{"formula": "TlBa2W2ReO12", "sg": "C2/c", "xc": "r²SCAN", "average surface energy of the equilibrium crystal shape [J m⁻²]": 0.26, "percentage area of the main crystallographic form in the equilibrium habit [%]": 57, "flatness of the equilibrium crystal shape": 3, "elongation of the equilibrium crystal habit": 1.06, "ECS sphericity": 0.75, "formation energy E_f of 5 nm NPs [eV/atom]": -2.421}
{"formula": "CdAl₂SnAs₄", "sg": "I4̄", "xc": "diffusion Monte Carlo on cohesion (with LDA's fixed nodes)", "DMC atomization energy per atom [eV/atom]": 3.27}
{"formula": "CrRu₁₅AlGe₁₅", "sg": "R3", "xc": "HSE06", "computed band gap Eg [eV]": 0.55}
{"formula": "Ba2SnB6S12", "sg": "R-3", "xc": "r²SCAN", "net spin moment [μ_B/atom]": 0.00}
{"formula": "Ni₂RhGe₃", "sg": "Cmmm", "case": "He at an interstitial site", "xc": "r²SCAN", "net cell magnetic moment change ΔM for one added He atom [Bohr magnetons]": 0.00}
{"formula": "BaPbTe₂", "sg": "R3̄m", "case": "neutral Te vacancy, Te-rich limit", "xc": "r2SCAN+rVV10", "energy of formation [eV]": 3.34}
{"formula": "Ca5Al6V4O24", "sg": "I4122", "xc": "r²SCAN", "formation energy per atom [eV/atom]": -3.13}
{"formula": "Hf₂GaC", "sg": "R3̄m", "xc": "r²SCAN", "mean atomic volume [Å³/atom]": 16.1}
{"formula": "Ba₆In₂O₉", "sg": "I4/m", "xc": "r²SCAN", "interband spacing to the next-higher band at the electron band edge [eV]": 1.24, "minimum splitting between the top two valence bands near the VBM [eV]": 0.00, "hole effective mass in the lightest direction [m_0]": 3.18, "largest principal effective mass of holes [m_0]": 3.27, "splitting between the spin-up and spin-down valence band maxima [eV]": 0.00, "VB1–VB2 splitting at the VBM [eV]": 0.00}
{"formula": "ThCu₄Zn (1 1 1) surface", "sg": "F4̄3m", "xc": "r²SCAN", "adsorption energy of the undissociated CH₄ molecule with the r²SCAN meta-GGA [eV]": -0.15}
{"formula": "SrZrVGeO", "sg": "P4/nmm", "xc": "r²SCAN", "incompressibility [GPa]": 110}
{"formula": "YPd₅Tl₂", "sg": "I4/mmm", "xc": "r²SCAN", "shear modulus [GPa]": 37, "tensile modulus [GPa]": 99}